Computed values

Cu₂ZrS₃, Se at the S position (next to 2 Cu and 2 Zr) in a sheet, substituted fraction x = 1/18; GAM; electron affinity 4.58 eV
antiferroelectric sodium cyanide; LDA (remark: doubtful: it includes the strain energy of another functional's geometry); ΔEf -0.16 eV atom⁻¹; vs observed: NaCN (Fm-3m): formation enthalpy -87.5 kJ/mol (298 K)
Ru₄RhAl₅ in P4/mmm, no. 123, (101) slab, 8.7 Å thick layer; PBEsol; work function φ 4.05 eV
Sc₄PtIn₃ in P4/mmm, no. 123, neutral Sc vacancy defect (12-fold site), 32-atom cell, μi = μi(pure element); r2SCAN+SOC (remark: doubtful: it includes the strain energy of another functional's geometry); defect formation energy 1.36 eV